Relaxed structures from a DFT study of H2 adsorbed on bare Cu(100)

They can include metastable forms and reference structures, such as a clean host or a free molecule. Learned potentials proposed many of the starting structures, and made any amorphous part.

A slab (Cu64H2), relaxed in r2SCAN+rVV10 with the first 32 atoms held:
66
Lattice="10.07 0 0 0 10.07 0 0 0 22" pbc="T T F"
Cu 1.259 1.259 5
Cu 3.776 1.259 5
Cu 6.294 1.259 5
Cu 8.811 1.259 5
Cu 1.259 3.776 5
Cu 3.776 3.776 5
Cu 6.294 3.776 5
Cu 8.811 3.776 5
Cu 1.259 6.294 5
Cu 3.776 6.294 5
Cu 6.294 6.294 5
Cu 8.811 6.294 5
Cu 1.259 8.811 5
Cu 3.776 8.811 5
Cu 6.294 8.811 5
Cu 8.811 8.811 5
Cu 0 0 6.78
Cu 2.518 0 6.78
Cu 5.035 0 6.78
Cu 7.553 0 6.78
Cu 0 2.518 6.78
Cu 2.518 2.518 6.78
Cu 5.035 2.518 6.78
Cu 7.553 2.518 6.78
Cu 0 5.035 6.78
Cu 2.518 5.035 6.78
Cu 5.035 5.035 6.78
Cu 7.553 5.035 6.78
Cu 0 7.553 6.78
Cu 2.518 7.553 6.78
Cu 5.035 7.553 6.78
Cu 7.553 7.553 6.78
Cu 1.259 1.259 8.576
Cu 3.776 1.259 8.576
Cu 6.294 1.259 8.576
Cu 8.812 1.259 8.576
Cu 1.259 3.776 8.576
Cu 3.777 3.777 8.577
Cu 6.294 3.777 8.577
Cu 8.812 3.776 8.576
Cu 1.259 6.294 8.576
Cu 3.777 6.294 8.577
Cu 6.294 6.294 8.577
Cu 8.812 6.294 8.576
Cu 1.259 8.812 8.576
Cu 3.776 8.812 8.576
Cu 6.294 8.812 8.576
Cu 8.812 8.812 8.576
Cu 0 0 10.313
Cu 2.518 0 10.313
Cu 5.035 0 10.313
Cu 7.553 0 10.313
Cu 0 2.518 10.313
Cu 2.518 2.518 10.313
Cu 5.035 2.517 10.312
Cu 7.553 2.518 10.313
Cu 0 5.035 10.313
Cu 2.517 5.035 10.312
Cu 5.035 5.035 10.315
Cu 7.554 5.035 10.312
Cu 0 7.553 10.313
Cu 2.518 7.553 10.313
Cu 5.035 7.554 10.312
Cu 7.553 7.553 10.313
H 5.137 5.308 13.07
H 5.11 5.224 13.811

A slab (Cu64H2), relaxed in r2SCAN+rVV10 with the first 32 atoms held:
66
Lattice="10.07 0 0 0 10.07 0 0 0 22" pbc="T T F"
Cu 1.259 1.259 5
Cu 3.776 1.259 5
Cu 6.294 1.259 5
Cu 8.811 1.259 5
Cu 1.259 3.776 5
Cu 3.776 3.776 5
Cu 6.294 3.776 5
Cu 8.811 3.776 5
Cu 1.259 6.294 5
Cu 3.776 6.294 5
Cu 6.294 6.294 5
Cu 8.811 6.294 5
Cu 1.259 8.811 5
Cu 3.776 8.811 5
Cu 6.294 8.811 5
Cu 8.811 8.811 5
Cu 0 0 6.78
Cu 2.518 0 6.78
Cu 5.035 0 6.78
Cu 7.553 0 6.78
Cu 0 2.518 6.78
Cu 2.518 2.518 6.78
Cu 5.035 2.518 6.78
Cu 7.553 2.518 6.78
Cu 0 5.035 6.78
Cu 2.518 5.035 6.78
Cu 5.035 5.035 6.78
Cu 7.553 5.035 6.78
Cu 0 7.553 6.78
Cu 2.518 7.553 6.78
Cu 5.035 7.553 6.78
Cu 7.553 7.553 6.78
Cu 1.257 1.257 8.572
Cu 3.773 1.259 8.569
Cu 6.298 1.258 8.568
Cu 8.813 1.257 8.573
Cu 1.259 3.774 8.569
Cu 3.787 3.787 8.593
Cu 6.282 3.788 8.594
Cu 8.812 3.773 8.569
Cu 1.258 6.298 8.569
Cu 3.788 6.282 8.594
Cu 6.283 6.283 8.593
Cu 8.811 6.297 8.569
Cu 1.257 8.813 8.573
Cu 3.772 8.812 8.569
Cu 6.297 8.811 8.569
Cu 8.814 8.814 8.573
Cu 0 0 10.314
Cu 2.519 0 10.308
Cu 5.035 0 10.306
Cu 7.551 0 10.308
Cu 0 2.52 10.308
Cu 2.517 2.517 10.302
Cu 5.037 2.489 10.301
Cu 7.553 2.518 10.304
Cu 0 5.035 10.306
Cu 2.491 5.037 10.304
Cu 7.579 5.033 10.304
Cu 0 7.551 10.308
Cu 2.518 7.553 10.304
Cu 5.033 7.582 10.301
Cu 7.553 7.553 10.302
Cu 5.035 5.035 10.419
H 5.368 4.833 12.241
H 4.701 5.236 12.241

A slab (Cu64H2), relaxed in rev-vdW-DF2 with the first 32 atoms held:
66
Lattice="10.204 0 0 0 10.204 0 0 0 22.2926" pbc="T T F"
Cu 1.276 1.276 5.067
Cu 3.826 1.276 5.067
Cu 6.378 1.276 5.067
Cu 8.928 1.276 5.067
Cu 1.276 3.826 5.067
Cu 3.826 3.826 5.067
Cu 6.378 3.826 5.067
Cu 8.928 3.826 5.067
Cu 1.276 6.378 5.067
Cu 3.826 6.378 5.067
Cu 6.378 6.378 5.067
Cu 8.928 6.378 5.067
Cu 1.276 8.928 5.067
Cu 3.826 8.928 5.067
Cu 6.378 8.928 5.067
Cu 8.928 8.928 5.067
Cu 0 0 6.87
Cu 2.551 0 6.87
Cu 5.102 0 6.87
Cu 7.653 0 6.87
Cu 0 2.551 6.87
Cu 2.551 2.551 6.87
Cu 5.102 2.551 6.87
Cu 7.653 2.551 6.87
Cu 0 5.102 6.87
Cu 2.551 5.102 6.87
Cu 5.102 5.102 6.87
Cu 7.653 5.102 6.87
Cu 0 7.653 6.87
Cu 2.551 7.653 6.87
Cu 5.102 7.653 6.87
Cu 7.653 7.653 6.87
Cu 1.276 1.276 8.685
Cu 3.827 1.276 8.686
Cu 6.378 1.276 8.685
Cu 8.929 1.276 8.686
Cu 1.276 3.827 8.685
Cu 3.827 3.827 8.686
Cu 6.378 3.827 8.686
Cu 8.929 3.827 8.685
Cu 1.276 6.378 8.685
Cu 3.827 6.378 8.686
Cu 6.378 6.378 8.685
Cu 8.929 6.378 8.685
Cu 1.276 8.929 8.686
Cu 3.827 8.929 8.686
Cu 6.378 8.929 8.686
Cu 8.929 8.929 8.686
Cu 0 0 10.446
Cu 2.551 0 10.446
Cu 5.102 0 10.446
Cu 7.653 0 10.446
Cu 0 2.551 10.446
Cu 2.551 2.551 10.446
Cu 5.102 2.551 10.446
Cu 7.653 2.551 10.445
Cu 0 5.102 10.445
Cu 2.551 5.102 10.447
Cu 5.102 5.102 10.446
Cu 7.653 5.102 10.445
Cu 0 7.653 10.446
Cu 2.551 7.653 10.446
Cu 5.102 7.653 10.446
Cu 7.653 7.653 10.446
H 8.539 4.621 13.598
H 8.466 4.675 14.345

A slab (Cu64H2), relaxed in vdW-DF2 with the first 32 atoms held:
66
Lattice="10.6168 0 0 0 10.6168 0 0 0 23.1946" pbc="T T F"
Cu 1.327 1.327 5.271
Cu 3.981 1.327 5.271
Cu 6.636 1.327 5.271
Cu 9.289 1.327 5.271
Cu 1.327 3.981 5.271
Cu 3.981 3.981 5.271
Cu 6.636 3.981 5.271
Cu 9.289 3.981 5.271
Cu 1.327 6.636 5.271
Cu 3.981 6.636 5.271
Cu 6.636 6.636 5.271
Cu 9.289 6.636 5.271
Cu 1.327 9.289 5.271
Cu 3.981 9.289 5.271
Cu 6.636 9.289 5.271
Cu 9.289 9.289 5.271
Cu 0 0 7.148
Cu 2.655 0 7.148
Cu 5.308 0 7.148
Cu 7.963 0 7.148
Cu 0 2.655 7.148
Cu 2.655 2.655 7.148
Cu 5.308 2.655 7.148
Cu 7.963 2.655 7.148
Cu 0 5.308 7.148
Cu 2.655 5.308 7.148
Cu 5.308 5.308 7.148
Cu 7.963 5.308 7.148
Cu 0 7.963 7.148
Cu 2.655 7.963 7.148
Cu 5.308 7.963 7.148
Cu 7.963 7.963 7.148
Cu 1.327 1.327 9.034
Cu 3.981 1.327 9.034
Cu 6.636 1.327 9.033
Cu 9.29 1.327 9.034
Cu 1.327 3.982 9.034
Cu 3.981 3.981 9.034
Cu 6.635 3.981 9.033
Cu 9.29 3.981 9.034
Cu 1.327 6.636 9.034
Cu 3.981 6.636 9.033
Cu 6.636 6.636 9.033
Cu 9.29 6.636 9.033
Cu 1.327 9.29 9.034
Cu 3.982 9.29 9.034
Cu 6.636 9.29 9.034
Cu 9.29 9.29 9.034
Cu 0 0 10.855
Cu 2.654 0 10.855
Cu 5.309 0 10.855
Cu 7.963 0 10.855
Cu 0 2.654 10.855
Cu 2.654 2.654 10.855
Cu 5.309 2.654 10.855
Cu 7.963 2.654 10.853
Cu 0 5.309 10.855
Cu 2.654 5.309 10.855
Cu 5.308 5.309 10.853
Cu 7.962 5.308 10.853
Cu 0 7.963 10.855
Cu 2.654 7.963 10.855
Cu 5.309 7.963 10.855
Cu 7.963 7.963 10.855
H 7.615 5.069 13.955
H 7.637 5.083 14.692

A slab (Cu64H2), relaxed in RPBE with the first 32 atoms held:
66
Lattice="10.3882 0 0 0 10.3882 0 0 0 22.6952" pbc="T T F"
Cu 1.299 1.299 5.158
Cu 3.895 1.299 5.158
Cu 6.493 1.299 5.158
Cu 9.089 1.299 5.158
Cu 1.299 3.895 5.158
Cu 3.895 3.895 5.158
Cu 6.493 3.895 5.158
Cu 9.089 3.895 5.158
Cu 1.299 6.493 5.158
Cu 3.895 6.493 5.158
Cu 6.493 6.493 5.158
Cu 9.089 6.493 5.158
Cu 1.299 9.089 5.158
Cu 3.895 9.089 5.158
Cu 6.493 9.089 5.158
Cu 9.089 9.089 5.158
Cu 0 0 6.994
Cu 2.598 0 6.994
Cu 5.194 0 6.994
Cu 7.792 0 6.994
Cu 0 2.598 6.994
Cu 2.598 2.598 6.994
Cu 5.194 2.598 6.994
Cu 7.792 2.598 6.994
Cu 0 5.194 6.994
Cu 2.598 5.194 6.994
Cu 5.194 5.194 6.994
Cu 7.792 5.194 6.994
Cu 0 7.792 6.994
Cu 2.598 7.792 6.994
Cu 5.194 7.792 6.994
Cu 7.792 7.792 6.994
Cu 1.299 1.299 8.841
Cu 3.896 1.299 8.842
Cu 6.493 1.299 8.841
Cu 9.09 1.299 8.842
Cu 1.299 3.896 8.842
Cu 3.896 3.896 8.842
Cu 6.493 3.896 8.842
Cu 9.09 3.896 8.842
Cu 1.299 6.493 8.841
Cu 3.896 6.493 8.842
Cu 6.493 6.493 8.841
Cu 9.09 6.493 8.842
Cu 1.299 9.09 8.842
Cu 3.896 9.09 8.842
Cu 6.493 9.09 8.842
Cu 9.09 9.09 8.842
Cu 0 0 10.623
Cu 2.597 0 10.623
Cu 5.194 0 10.623
Cu 7.791 0 10.623
Cu 0 2.598 10.623
Cu 2.597 2.597 10.623
Cu 5.194 2.597 10.623
Cu 7.791 2.597 10.623
Cu 0 5.194 10.623
Cu 2.597 5.194 10.623
Cu 5.194 5.194 10.623
Cu 7.792 5.194 10.623
Cu 0 7.791 10.623
Cu 2.597 7.791 10.623
Cu 5.194 7.791 10.623
Cu 7.791 7.791 10.623
H 8.494 4.934 14.749
H 8.131 4.945 15.402
